Formula & System & Method & Remark & E_rel (rutile reference) [meV per formula unit] \\
\hline
α-PbO2-type TiO2 with 2 Al for Ti and 1 Mo for Ti in 8 formula units & lowest arrangement found, stress-free & r2SCAN+rVV10 & this method missed its lab check; these methods wrongly put other TiO2 phases below rutile; the α-PbO2-type cell's phonons weren't tested & -50.3 \\
α-PbO2-type TiO2 with 1 Ba for Ti and 1 O vacancy in 12 formula units & lowest arrangement found, stress-free & HSE06 on r2SCAN+rVV10 geometries & the same calculation in r2SCAN+rVV10 missed its lab check; the rutile cell is probably only metastable; the rutile cell is partly reconstructed; the rutile cell can't hold a distortion that may lower it; the α-PbO2-type cell is probably only metastable; the α-PbO2-type cell is partly reconstructed; these methods wrongly put other TiO2 phases below rutile; the α-PbO2-type cell's phonons weren't tested & -88.8 \\
TiO2:Ge (α-PbO2 structure, 7 Ge_Ti in the 8-f.u. cell) & quasi-random site occupation (one cell), zero-stress geometry & LDA & the same calculation in r2SCAN+rVV10 missed its lab check; these methods wrongly put other TiO2 phases below rutile; the α-PbO2-type cell's phonons weren't tested & 54.4 \\
α-PbO2-type TiO2 with 2 In for Ti and 1 Mo for Ti in 8 formula units & lowest arrangement found, stress-free & PBEsol & the same calculation in r2SCAN+rVV10 missed its lab check; these methods wrongly put other TiO2 phases below rutile; the α-PbO2-type cell's phonons weren't tested & -60.0 \\